With r2SCAN, we obtain for the (001) surface plane of tetragonal Cd4MgO5 in I4/m, no. 87 (film 4.6 angstroms in thickness) an ionization energy of 5.0 eV.

Calculations on the (11-20) surface of Rb2O in R-3m (6.3 Å film) with HSE06 (remark: doubtful: the cells may differ in a second way, such as a distortion that only some of them made, so their differences needn't come from the stated change) yield an ionization energy of 2.5 eV.

With PBEsol, we obtain for the (11-20) surface plane of rhombohedral LuFrSe2 in R-3m, no. 166 (film 10.3 angstroms in thickness) an ionization energy of 4.0 eV.

With r2SCAN+D3(BJ)-ATM, we obtain for the (100) surface plane of monoclinic In6P5As in C2, no. 5 (film 6.3 angstroms in thickness) an ionization energy of 5.3 eV.

Calculations on the (110) surface plane of orthorhombic TlKSe3 in Cmc2_1, no. 36 (film 18.0 angstroms in thickness) with HISS+SOC yield an ionization energy of 5.3 eV.

Calculations on an atomically thin sheet of monoclinic GaIn5TeSe5 in Cm, no. 8 (2 ML) with rVV10 (remark: doubtful) yield an ionization energy of 5.5 eV.

Calculations on the (001) surface plane of γ-manganese dioxide in C2/m, no. 12 (film 6.0 angstroms in thickness) with HSE06 (remark: not the ground state) yield an ionization energy of 8.4 eV.

With r2SCAN+D3(BJ)-ATM, we obtain for the (100) surface plane of orthorhombic CuTa2O6 (copper(II) tantalate) in Imm2, no. 44 (film 11.3 angstroms in thickness) an ionization energy of 6.9 eV.

Calculations on the (100) surface plane of orthorhombic Al3B2As5 in Imm2, no. 44 (film 3.7 angstroms in thickness) with r2SCAN yield an ionization energy of 5.7 eV.

Calculations on the (100) surface of RhNiP in P4/nmm (3.5 Å film) with HISS yield an ionization energy of 5.2 eV.

Calculations on the (10-11) surface plane of rhombohedral KSnF3 (potassium trifluorostannate(II)) in R-3, no. 148 (film 21.4 angstroms in thickness) with HSE06 yield an ionization energy of 5.7 eV.

Calculations on the (001) surface plane of tetragonal InAuTe2 in I-42m, no. 121 (film 13.8 angstroms in thickness) with HSEsol yield an ionization energy of 6.1 eV.